## (2×1)-reconstructed Ge(100) carrying one Cl on every dimer atom, etch step (*Ge)GeCl3 → *GeCl + GeCl2(g) (GeCl2 leaving; once the site has reacted with 2 HCl), in-plane supercell area: 1.28 nm2
rev-vdW-DF2//r²SCAN+rVV10 results
remark: not checked against measurements; includes the strain of a crowded layer
ΔE to the adsorbed final state, prior to desorption: -0.08 eV